Q: What does r2SCAN+rVV10 on rescaled r2SCAN geometries give for one O atom captured by the Si monovacancy in vanadium disilicide (space group P6222) (remark: not checked against measurements)?
A: The log₁₀ cv for 50% O trapping at 100 °C (cv in vacancies per host atom) is -28.0, the log₁₀ cv for 50% O trapping at 400 °C (cv in vacancies per host atom) is -15.6 and the log₁₀ cv for 50% O trapping at 800 °C (cv in vacancies per host atom) is -9.8.

Q: What does DFT-r2SCAN give for one O atom captured by the N monovacancy in zirconium nitride (space group Fm-3m) (remark: not checked against measurements)?
A: The log₁₀ cv for 50% O trapping at 100 °C (cv in vacancies per host atom) is -55.2, the log₁₀ cv for 50% O trapping at 400 °C (cv in vacancies per host atom) is -30.9 and the log₁₀ cv for 50% O trapping at 800 °C (cv in vacancies per host atom) is -19.6.

Task: estimate the RPBE on rescaled r2SCAN geometries result for one O atom captured by the N monovacancy in Ta4N5 (space group I4/m) (the lowest of the inequivalent N sites) (remark: not checked against measurements).
Answer: log₁₀ cv for 50% O trapping at 100 °C (cv in vacancies per host atom) -64.5, log₁₀ cv for 50% O trapping at 400 °C (cv in vacancies per host atom) -35.9 and log₁₀ cv for 50% O trapping at 800 °C (cv in vacancies per host atom) -22.6